First-principles data

[r2SCAN] intermetallic La6Mg5Ag in No. 65: formation enthalpy = -0.13 eV/atom
[r2SCAN] intermetallic MgSn in No. 38: unscreened Drude plasma energy = 7.71 eV, smallest principal value of unscreened ħω_p = 6.89 eV, energy of the lowest-lying plasmon = 12.84 eV, negative of the ratio of the real to the imaginary part of the permittivity at 633 nm = 1.6, total solar absorptance of an opaque surface = 18 %, luminous transmittance of a 10 nm thick film = 19 %
[r2SCAN+rVV10] Ba5SbP2 in No. 140: total spin moment M_spin with spin–orbit coupling (SOC) = 0.97 μB per formula unit
[r2SCAN] Li4PaHf3S8 (lithium protactinium hafnium sulfide) in No. 166: magnitude of the Pa spin magnetic moment with spin-orbit coupling = 0.64 Bohr magnetons
[r2SCAN+U] RaSr3Mn4O12 (radium strontium manganese oxide) in No. 187: m_h* (ab plane) = 3.8 m_0, hole effective mass along the c axis = 5.3 m_0
[HSE06] C11H9F2N5OS in P-1: calculated band gap = 2.57 eV
[r2SCAN] Ca2Rh5GeSi2 in P4/mbm: Ca 3d PDOS at E_F (states/eV/Ca atom) = 0.066, Rh 4d PDOS at E_F (states/eV/Rh atom) = 0.28, Ge 4s PDOS at E_F (states/eV/Ge atom) = 0.068, Ge 4p PDOS at E_F (states/eV/Ge atom) = 0.27, Si 3p PDOS at E_F (states/eV/Si atom) = 0.098
[r2SCAN+rVV10] Sn5Te7 in P-3m1: DOS(E_F) = 0.48 per eV per atom
[r2SCAN] CaIrPtSi2 (calcium iridium platinum silicide) in No. 129: formation enthalpy = -1.03 eV/atom
[r2SCAN] intermetallic Pd2CuAl3 in No. 164: 450 nm reflectance = 46 %, 550 nm reflectance = 45 %, 633 nm reflectance = 43 %, 650 nm reflectance = 46 %
[r2SCAN] MnCrN2 in P63/mmc: maximum integrated spin magnetization within an atomic sphere = 3.43 Bohr magnetons, altermagnetic stabilisation energy, min E_other − min E_AM = -160 meV per magnetic atom
[r2SCAN shifted to the HSE06 gap+SOC] K2PbGeCl6 in No. 146: E_onset (direct absorption, α = 1/μm) = 3.06 eV, calculated onset–gap separation (E_onset − E_gap) = 0.04 eV, E_onset (direct absorption, α = 10/μm) = 3.67 eV, direct absorption coefficient at 589 nm = 0.00 per μm, ideal solar cell efficiency for a 0.5 μm thick absorber with direct absorption only = 3.7 %
[r2SCAN+rVV10] C6H8N2O3S in No. 14: electron effective mass m* = 3.10 m_0
[r2SCAN] Zr3Co2Ge3 (zirconium cobalt germanide) in No. 63: number of electrons in occupied 4d states per Zr atom = 3.1, mean energy of the filled zirconium 4d states measured from the Fermi level = -2.15 eV, number of electrons in occupied 3d states per Co atom = 7.9, mean energy of the filled cobalt 3d states measured from the Fermi level = -2.00 eV, number of electrons in occupied 4s states per Ge atom = 1.3, mean energy of the filled germanium 4s states measured from the Fermi level = -9.37 eV
[r2SCAN] BaAu3Si (barium gold silicide) in No. 160: electric field gradient (EFG) V_zz at barium nuclei = -3.83 ×10²¹ V/m², electric field gradient asymmetry η at the barium nucleus = 0.00, size of the Ba NMR quadrupolar coupling C_Q = 21.8 MHz, max. NQR freq. (Ba) = 10.9 MHz, electric field gradient (EFG) V_zz at silicon nuclei = 1.47 ×10²¹ V/m², electric field gradient asymmetry η at the silicon nucleus = 0.00
[r2SCAN] intermetallic Ir5Sn6Bi in No. 107 (remark: metallic, and in good metals electrons carry most of the heat): κ_el at 300 K from the Wiedemann–Franz relation = 11 W m⁻¹ K⁻¹, Pugh's ductility index (B/G) = 2.24, longitudinal wave velocity = 4.33 km s⁻¹, transverse sound velocity = 2.29 km s⁻¹, mean sound velocity v_m = 2.56 km s⁻¹, Debye temperature (Θ_D) = 279 K, minimum lattice thermal conductivity κ_min = 0.67 W m⁻¹ K⁻¹